Calculated properties

Calculations on KVO2Cl (P21/m) with r²SCAN+U yield a valence-band effective DOS at room temperature of 8.4e+20 cm^-3, a spacing between the uppermost valence band and the next one of like spin of 0.00 eV and a magnitude of the VBM offset between spin channels of 1.96 eV.

With r²SCAN+rVV10, we obtain for NaGa2PaBr8 (P2/m, No. 10) a valence-band effective DOS at room temperature of 7.1e+19 cm^-3 and a ΔE(VB1–VB2) of 0.25 eV.

With r²SCAN+rVV10, we obtain for LiUO2(AsO4)·4H2O (P4/n, No. 85) a valence-band effective DOS at room temperature of 1.6e+21 cm^-3 and a ΔE(VB1–VB2) of 0.00 eV.

Calculations on Rb2VI2Cl4 (I4/mmm) with r²SCAN+U+rVV10 yield a valence-band effective DOS at room temperature of 6.6e+19 cm^-3, a spacing between the uppermost valence band and the next one of like spin of 0.00 eV and a magnitude of the VBM offset between spin channels of 0.01 eV.

With r²SCAN+rVV10, we obtain for Cs3LaNp2Se6 (C2/m, No. 12) a valence-band effective DOS at room temperature of 4.7e+19 cm^-3, a spacing between the uppermost valence band and the next one of like spin of 0.00 eV and a magnitude of the VBM offset between spin channels of 1.63 eV.

With r²SCAN+rVV10, we obtain for CsLiNbCl6 (P-31c, No. 163) a valence-band effective DOS at room temperature of 1.3e+21 cm^-3, a spacing between the uppermost valence band and the next one of like spin of 0.00 eV and a magnitude of the VBM offset between spin channels of 2.58 eV.

With r²SCAN+U, we obtain for Ca2NiTe4O10Cl2 (P-1) a valence-band effective DOS at room temperature of 3.4e+20 cm^-3, a spacing between the uppermost valence band and the next one of like spin of 0.18 eV and a magnitude of the VBM offset between spin channels of 0.20 eV.

Calculations on ScCrNbO6 (P-31c, No. 163) with r²SCAN+U yield a valence-band effective DOS at room temperature of 8.2e+20 cm^-3, a spacing between the uppermost valence band and the next one of like spin of 0.00 eV and a magnitude of the VBM offset between spin channels of 0.71 eV.

Calculations on Cs2PaU2S6 (C2/m, No. 12) with r²SCAN+rVV10 yield a valence-band effective DOS at room temperature of 9.1e+20 cm^-3, a spacing between the uppermost valence band and the next one of like spin of 0.00 eV and a magnitude of the VBM offset between spin channels of 2.67 eV.

Calculations on AlCrV2O6 (R3) with r²SCAN+U yield a valence-band effective DOS at room temperature of 4.2e+20 cm^-3, a spacing between the uppermost valence band and the next one of like spin of 0.00 eV and a magnitude of the VBM offset between spin channels of 1.24 eV.

Calculations on Tl2WF6 (P21/c, No. 14) with r²SCAN+U yield a valence-band effective DOS at room temperature of 3.7e+20 cm^-3, a spacing between the uppermost valence band and the next one of like spin of 0.00 eV and a magnitude of the VBM offset between spin channels of 2.09 eV.

Calculations on CrHP2O7·7H2O (P-1) with r²SCAN+U+rVV10 yield a valence-band effective DOS at room temperature of 1.1e+21 cm^-3, a spacing between the uppermost valence band and the next one of like spin of 0.00 eV and a magnitude of the VBM offset between spin channels of 0.65 eV.

Calculations on C14H14F2N2NiO10S2 (P-1, No. 2) with r²SCAN+rVV10 yield a valence-band effective DOS at room temperature of 5.5e+20 cm^-3, a spacing between the uppermost valence band and the next one of like spin of 0.21 eV and a magnitude of the VBM offset between spin channels of 0.06 eV.

With r²SCAN, we obtain for NaCuGaF6 (P-31c, No. 163) a valence-band effective DOS at room temperature of 2.1e+21 cm^-3, a spacing between the uppermost valence band and the next one of like spin of 0.00 eV and a magnitude of the VBM offset between spin channels of 0.71 eV.

Calculations on BaCuTiSe3 (Cmcm) with r²SCAN yield a valence-band effective DOS at room temperature of 2.2e+20 cm^-3, a spacing between the uppermost valence band and the next one of like spin of 0.00 eV and a magnitude of the VBM offset between spin channels of 0.28 eV.

Calculations on Gd3Al4AmO12 (Pm, No. 6) with r²SCAN yield a valence-band effective DOS at room temperature of 3.5e+20 cm^-3, a spacing between the uppermost valence band and the next one of like spin of 0.03 eV and a magnitude of the VBM offset between spin channels of 2.05 eV.

Calculations on NiSn(BO3)2 (R-3, No. 148) with r²SCAN+U yield a valence-band effective DOS at room temperature of 1.7e+20 cm^-3, a spacing between the uppermost valence band and the next one of like spin of 0.33 eV and a magnitude of the VBM offset between spin channels of 0.33 eV.

With r²SCAN, we obtain for ZnCr2Se4 (Fd-3m, No. 227) a valence-band effective DOS at room temperature of 1.8e+20 cm^-3, a spacing between the uppermost valence band and the next one of like spin of 0.00 eV and a magnitude of the VBM offset between spin channels of 0.09 eV.

With r²SCAN+rVV10, we obtain for Rb2LiNpCl6 (Fm-3m, No. 225) a valence-band effective DOS at room temperature of 1.1e+21 cm^-3, a spacing between the uppermost valence band and the next one of like spin of 0.08 eV and a magnitude of the VBM offset between spin channels of 2.87 eV.

With r²SCAN+rVV10, we obtain for Tl4Y3NpSe8 (R-3m, No. 166) a valence-band effective DOS at room temperature of 5e+19 cm^-3, a spacing between the uppermost valence band and the next one of like spin of 0.00 eV and a magnitude of the VBM offset between spin channels of 0.26 eV.

Calculations on NpCl4 (I41/amd, No. 141) with r²SCAN+rVV10 yield a valence-band effective DOS at room temperature of 4.9e+20 cm^-3, a spacing between the uppermost valence band and the next one of like spin of 0.03 eV and a magnitude of the VBM offset between spin channels of 0.48 eV.

With r²SCAN+U+rVV10, we obtain for Mg4NiO4(OH)2 (P-3m1, No. 164) a valence-band effective DOS at room temperature of 1.3e+20 cm^-3, a spacing between the uppermost valence band and the next one of like spin of 0.00 eV and a magnitude of the VBM offset between spin channels of 0.54 eV.

Calculations on BaGdF5 (C2/c, No. 15) with r²SCAN yield a valence-band effective DOS at room temperature of 4.6e+20 cm^-3, a spacing between the uppermost valence band and the next one of like spin of 0.00 eV and a magnitude of the VBM offset between spin channels of 0.34 eV.

With r²SCAN, we obtain for CuAu3F9 (C2221, No. 20) a valence-band effective DOS at room temperature of 2.1e+20 cm^-3, a spacing between the uppermost valence band and the next one of like spin of 0.00 eV and a magnitude of the VBM offset between spin channels of 0.12 eV.

With r²SCAN+rVV10, we obtain for Rb4Zr6BCl18 (C2/m, No. 12) a valence-band effective DOS at room temperature of 3.1e+20 cm^-3, a spacing between the uppermost valence band and the next one of like spin of 0.00 eV and a magnitude of the VBM offset between spin channels of 0.10 eV.

Calculations on Ba2Ni7F18 (P-1, No. 2) with r²SCAN+U yield a valence-band effective DOS at room temperature of 1.1e+21 cm^-3, a spacing between the uppermost valence band and the next one of like spin of 0.00 eV and a magnitude of the VBM offset between spin channels of 0.06 eV.

With r²SCAN+U, we obtain for CrW2O6 (P3, No. 143) a valence-band effective DOS at room temperature of 2.4e+20 cm^-3, a spacing between the uppermost valence band and the next one of like spin of 0.09 eV and a magnitude of the VBM offset between spin channels of 2.61 eV.

Calculations on ordered Rb0.5K0.5FeSe2 (C2, No. 5) with r²SCAN+rVV10 yield a valence-band effective DOS at room temperature of 4.8e+19 cm^-3, a spacing between the uppermost valence band and the next one of like spin of 0.26 eV and a magnitude of the VBM offset between spin channels of 0.02 eV.

Calculations on NaVMo2O8 (C2/m, No. 12) with r²SCAN+U yield a valence-band effective DOS at room temperature of 3.7e+20 cm^-3, a spacing between the uppermost valence band and the next one of like spin of 0.01 eV and a magnitude of the VBM offset between spin channels of 1.90 eV.

Calculations on La5Ti4O15 (P21/c) with r²SCAN+U yield a valence-band effective DOS at room temperature of 5.4e+19 cm^-3 and a spacing between the uppermost valence band and the next one of like spin of 0.00 eV.

With r²SCAN, we obtain for PdTcF6 (R-3) a valence-band effective DOS at room temperature of 4.3e+20 cm^-3, a spacing between the uppermost valence band and the next one of like spin of 0.09 eV and a magnitude of the VBM offset between spin channels of 0.60 eV.

Calculations on Rb3LaU2Se6 (C2/m, No. 12) with r²SCAN+rVV10 yield a valence-band effective DOS at room temperature of 3.3e+20 cm^-3, a spacing between the uppermost valence band and the next one of like spin of 0.00 eV and a magnitude of the VBM offset between spin channels of 2.24 eV.